When Si on Hf's site next to Sn on Hf's site in monoclinic HfO2 (P21/c) (charge +1, spin 1/2, about C1 symmetry, nucleus: Hf with 7 O at 2.02 to 2.31 Å, 2.14 Å from the atom with the most spin) is calculated with DD-PBE0 on HSE06 geometries, the net unpaired spin inside the atomic Voronoi polyhedron is -0.005 electrons.